{"formula": "Al4TeSeS2", "sg": "P3m1", "case": "Si incorporated on the Al sublattice (site 3 of 4), 1/16 substitution", "xc": "DFT-HSE06", "computed largest energy gap near the Fermi level [eV]": 0.394, "computed HOMO-LUMO gap [eV]": 0.000}
{"formula": "MgHgS2", "sg": "R3m", "case": "Tl incorporated on the Hg sublattice, +1.5% equibiaxial strain in (0001) ∥ cubic {111}, replacing 1 in every 7", "xc": "DFT-PBEsol", "computed largest energy gap near the Fermi level [eV]": 0.599, "computed HOMO-LUMO gap [eV]": 0.000}
{"formula": "SiGeC2", "sg": "P-4m2", "xc": "DFT-PBEsol", "speed of sound (shear waves, polycrystal) [km s⁻¹]": 5.991, "θD^el [K]": 880.8}
{"formula": "Al4PSbAs2", "sg": "I-4", "xc": "PBEsol+D3(BJ)", "computed largest energy gap near the Fermi level [eV]": 0.975, "computed HOMO-LUMO gap [eV]": 0.975}
{"formula": "1T-TiSSe", "case": "isolated sheet, 1L", "xc": "r2SCAN+SOC", "vacuum work function [eV]": 5.52}
{"formula": "CuPt3Al12", "sg": "Im-3m", "xc": "DFT-PBE", "formation energy [eV atom⁻¹]": -0.36}
{"formula": "spinel CdCr2Se4", "sg": "Fd-3m", "case": "neutral Cd on the Cr site, 28-atom host supercell", "xc": "DFT (LDA)", "net spin magnetisation per cell [μB]": 20, "largest on-site spin moment [μB]": 2.772}
{"formula": "NbWSSe3", "sg": "P3m1", "xc": "PBE+D3(BJ)", "cell length a [Å]": 3.311, "unit-cell edge length c [Å]": 12.53}
{"formula": "O3-NaCoO2", "sg": "R-3m", "case": "(11-20) surface, 5.8 Å film", "xc": "DFT-PBEsol", "vacuum work function [eV]": 3.36}
{"formula": "Ba2TiPbO6", "sg": "P4mm", "xc": "SevenNet-0 (machine-learned potential)", "modulus of rigidity (Hill average) [GPa]": 61.56, "Hill-averaged Young's modulus [GPa]": 152.8, "elastic stiffness c11 [GPa]": 212.3, "elastic stiffness c12 [GPa]": 66.56, "elastic stiffness c13 [GPa]": 56.96, "elastic stiffness c33 [GPa]": 129.2}
{"formula": "quartz (SiO2)", "sg": "P3221", "case": "(0001) slab, 9.1 Å thin film", "xc": "DFT-PBE", "remark": "doubtful: it includes the strain energy of another functional's geometry", "surface energy [J/m²]": 2.25, "experiment": "SiO2 (quartz, P3121): mean surface energy = 0.78 J/m² (powder)"}
{"formula": "ThGe2", "sg": "Cmmm", "xc": "DFT-r2SCAN", "cell length a [Å]": 4.012, "cell length b [Å]": 16.93, "unit-cell edge length c [Å]": 4.152, "ρ_calc [g/cm3]": 8.886, "avg. NN distance rNN [Å]": 2.833, "shortest interatomic distance [Å]": 2.548, "experiment": "ThGe2 (ZrSi2 type, Cmcm): density = 8.64 g/cm³ (pycnometry)"}
{"formula": "HfTi3O8", "sg": "Immm", "xc": "DFT-r2SCAN", "cell length a [Å]": 6.050, "cell length b [Å]": 6.561, "unit-cell edge length c [Å]": 6.613}
{"formula": "wurtzite CdTe", "sg": "P63mc", "case": "Mn incorporated on the Cd sublattice, 25% Mn-doped, under +1.6% (0001) epitaxial strain", "xc": "DFT (LDA)", "net spin magnetisation per cell [μB]": 5, "largest on-site spin moment [μB]": 4.106}
{"formula": "Mn2NiZn", "sg": "P4/mmm", "case": "(110) slab, 8.3 Å thin film", "xc": "DFT-PBE", "avg. NN distance rNN [Å]": 2.503, "extent of the slab's atomic coordinates along the surface normal [Å]": 6.335, "shortest interatomic distance [Å]": 2.398}
{"formula": "Ga3As2Sb", "sg": "Imm2", "case": "(010) slab, 18.5 Å thin film", "xc": "HSE06@PBE", "computed minimum direct energy gap [eV]": 1.093}